wurtzite GaN [P63mc], Cd on Ga's site next to Mg on Ga's site, charge -1, spin 1/2, about Cs symmetry, nucleus: Ga with 4 N at 1.93 to 1.96 Å, 5.12 Å from the atom with the most spin, mean of 2 alike / DD-PBE0 on HSE06 geometries (remark: the isotropic part lacks core polarization) / ⁶⁹Ga isotropic hyperfine coupling: -10.4 MHz / b(⁶⁹Ga) (axial hf term, A∥ = a + 2b): 1.93 MHz